[r2SCAN + SOC] C4H6O2S2 (P-1): SOC-induced valence-band spin splitting = 0.00 meV, valence-band spin-splitting constant = 0.00 eV Å, conduction-band spin splitting = 0.00 meV, conduction band spin splitting parameter αc = 0.00 eV Å
[r2SCAN + SOC] GeS (Cmcm): SOC-induced valence-band spin splitting = 0.00 meV, valence-band spin-splitting constant = 0.00 eV Å, conduction-band spin splitting = 0.00 meV, conduction band spin splitting parameter αc = 0.00 eV Å
[r2SCAN + SOC] CsAgAl2Br8 (P-3): SOC-induced valence-band spin splitting = 0.00 meV, valence-band spin-splitting constant = 0.00 eV Å, conduction-band spin splitting = 0.00 meV, conduction band spin splitting parameter αc = 0.00 eV Å
[r2SCAN + SOC] Ba3CaSe4 (P4/mmm): SOC-induced valence-band spin splitting = 0.00 meV, valence-band spin-splitting constant = 0.00 eV Å, conduction-band spin splitting = 0.00 meV, conduction band spin splitting parameter αc = 0.00 eV Å
[r2SCAN + SOC] LiAg2BrCl2 (Cmc21): SOC-induced valence-band spin splitting = 65 meV, conduction-band spin splitting = 0.00 meV, conduction band spin splitting parameter αc = 0.07 eV Å
[r2SCAN + SOC] AgV2F11 (I4/mcm): SOC-induced valence-band spin splitting = 0.00 meV, valence-band spin-splitting constant = 0.00 eV Å, conduction-band spin splitting = 0.00 meV, conduction band spin splitting parameter αc = 0.00 eV Å
[r2SCAN + SOC] Pb2Te3 (C2/c): SOC-induced valence-band spin splitting = 0.00 meV, valence-band spin-splitting constant = 0.00 eV Å, conduction-band spin splitting = 0.00 meV, conduction band spin splitting parameter αc = 0.00 eV Å
[r2SCAN + SOC] Ca3Ga2P4 (Pnnm): SOC-induced valence-band spin splitting = 0.00 meV, valence-band spin-splitting constant = 0.00 eV Å, conduction-band spin splitting = 0.00 meV, conduction band spin splitting parameter αc = 0.00 eV Å
[r2SCAN + SOC] NaGeP (R3m): SOC-induced valence-band spin splitting = 3 meV, conduction-band spin splitting = 17 meV
[r2SCAN + SOC] NaNiIO6 (P312): SOC-induced valence-band spin splitting = 52 meV, conduction-band spin splitting = 10 meV
[r2SCAN + SOC] Cs2ZnSiO4 (Cmc21): SOC-induced valence-band spin splitting = 3 meV, valence-band spin-splitting constant = 0.06 eV Å, conduction-band spin splitting = 0.00 meV
[r2SCAN + SOC] monoclinic BaBiO3 (C2/m): SOC-induced valence-band spin splitting = 0.00 meV, valence-band spin-splitting constant = 0.00 eV Å, conduction-band spin splitting = 0.00 meV, conduction band spin splitting parameter αc = 0.00 eV Å
[r2SCAN + SOC] monoclinic ZrMo2O8 (C2/c): SOC-induced valence-band spin splitting = 0.00 meV, valence-band spin-splitting constant = 0.00 eV Å, conduction-band spin splitting = 0.00 meV, conduction band spin splitting parameter αc = 0.00 eV Å
[r2SCAN + SOC] C11H18CdO10 (P-1): SOC-induced valence-band spin splitting = 0.00 meV, valence-band spin-splitting constant = 0.00 eV Å, conduction-band spin splitting = 0.00 meV, conduction band spin splitting parameter αc = 0.00 eV Å
[r2SCAN + SOC] RbInGa2Cl8 (P-3): SOC-induced valence-band spin splitting = 0.00 meV, valence-band spin-splitting constant = 0.00 eV Å, conduction-band spin splitting = 0.00 meV, conduction band spin splitting parameter αc = 0.00 eV Å
[r2SCAN + SOC] CoVO4 (C2/m): SOC-induced valence-band spin splitting = 0.00 meV, valence-band spin-splitting constant = 0.00 eV Å, conduction-band spin splitting = 0.00 meV, conduction band spin splitting parameter αc = 0.00 eV Å